Calculated properties

Crystal; Symmetry; Theory; Average volume per atom [A^3/atom]
Ru7Ta4Ti3; R-3m; PBE; 15.4
Ba(OH)2·H2O; Pm; r2SCAN+rVV10; 10.3
Cs3Cd2F7; P21/m; r2SCAN+rVV10; 20.2
Be5B2C2; P3m1; r2SCAN+rVV10; 6.7